Q: What does DFT-PBEsol give for the band of the skeletal bend at CH bonded to two C and O (mixed with the rock of CH3 bonded to C; one mode per cell) at the reacting site after the step AlMe2(OiPr) → AlMe(OiPr)* + Me* on Mo(110) with no preadsorbed species (1.1 nm² per periodic cell) (remark: not checked against measurements; the product may have lower forms)?
A: The IR band intensity per simulation cell (electric field along the surface normal) is 1.3 km/mol.

Task: estimate the DFT-PBEsol result for the band of the N-C stretch of CH3 bonded to N (mixed with the N-C stretch of CH2 bonded to C and N; C-C stretch of CH3 bonded to C; the higher in wavenumber of 2 such; one mode per cell) at the reacting site after the step N-H* + Hf(NEtMe)4 → N-Hf(NEtMe)3* + HNEtMe on (101) facet of SiO2 (α-cristobalite) terminated by NH2 at an areal density of 4.9 nm⁻² (1.6 nm² per periodic cell) (remark: not checked against measurements; one of several forms of this termination; the product may have lower forms; rough, from few k-points).
Answer: IIR per cell (in-plane, x + y) 40 km/mol

Task: estimate the DFT-PBEsol result for the band of the antisymmetric Ge-H stretch of GeH3 bonded to Sn (2 modes per cell) at the reacting site after the step Ge2H6(g) → GeH3* + GeH3* (at the two atoms of one dimer (bare Si and bare Sn)) on Si (001) (2×1 phase, H-capped elsewhere) (2.4 nm² per periodic cell) (remark: not checked against measurements; the product may have lower forms).
Answer: IR band intensity per simulation cell (electric field along the surface normal) 12 km/mol

Q: What does rev-vdW-DF2 give for the band of the rock of CH3 bonded to Si (the 3rd highest in wavenumber of 4 such; one mode per cell) at the reacting site after the step N-H* + SiMe3(NMe2) → N-SiMe3* + HNMe2 on amorphous Si3N4 surface terminated with 4.3 NH2 and 4.3 NH groups per nm² (1.2 nm² per periodic cell) (remark: not checked against measurements; one small patch, and a learned potential made the glass; the product may have lower forms)?
A: The IR band intensity per simulation cell (electric field along the surface normal) is 0.8 km/mol.

Task: estimate the DFT-PBEsol result for the band of the bend of CH bonded to two C and Ru (the 5th highest in wavenumber of 5 such; one mode per cell) at the reacting site after the step RuCp2 → C10H9Ru* + H* (RuCp2 dissociates at a C-H bond of a ring) on (2×2)-O/Ru(0001), 0.25 ML in hcp hollow sites (1.0 nm² per periodic cell) (remark: not checked against measurements; the product may have lower forms).
Answer: IR band intensity per simulation cell (electric field along the surface normal) 1.5 km/mol

Task: estimate the rev-vdW-DF2 result for the band of the bend of OH bonded to Ga (mixed with the bend of OH bonded to two Zn; the higher in wavenumber of 2 such; one mode per cell) at the reacting site after the step O-HfCl3* + H2O → O-HfCl2(OH)* + HCl (earlier: HfCl4 binds at O-H and loses Cl as HCl) on amorphous InGaZnO4 with 6.9 OH per nm² (1.2 nm² cell) (remark: not checked against measurements; one small patch, and a learned potential made the glass; other bonds also changed, which the equation doesn't show; the product may have lower forms).
Answer: IR band intensity per simulation cell (electric field along the surface normal) 0.6 km/mol

Task: estimate the DFT-PBEsol result for the band of the O-H stretch of OH bonded to Hf (one mode per cell) at the reacting site before the step O-H* + SiH3(NSi2H6) → O-SiH3* + disilazane on hydroxylated (-111) face of monoclinic-phase HfO2 with singly coordinated OH at 2.3 nm⁻² and bridging OH at 2.3 nm⁻² (1.3 nm² per periodic cell) (remark: not checked against measurements).
Answer: IR band intensity per simulation cell (electric field along the surface normal) 10 km/mol

Q: What does r2SCAN+rVV10 give for the band of the symmetric C-H stretch of CH3 bonded to Si (2 modes per cell) at the reacting site after the step O-H* + O-SiMe2(NMe2)* → (O)2SiMe2* + HNMe2 (earlier: SiMe2(NMe2)2 binds at O-H and loses NMe2 as HNMe2) on surface-hydroxylated α-Al2O3(0001) with bridge-bonded OH at an areal density of 15.3 nm⁻² (1.4 nm² per periodic cell) (remark: not checked against measurements; the product may have lower forms)?
A: The IR band intensity per simulation cell (electric field along the surface normal) is 18 km/mol.